Computed values

| Crystal | System | Functional | Remark | NQCC C_Q for ¹⁷O [MHz] |
|---|---|---|---|---|
| low-density a-InGaZnO4 (ρ = 4.75 g/cm³) | O atom (bonded to 1 In, 1 Ga and 1 Zn at 1.82 to 2.13 Å) (the lower in coupling of 2 such), defect-free, quenched sample 2 | LAK on r2SCAN geometries | such values missed their lab check; a learned potential made the glass | 4.87 |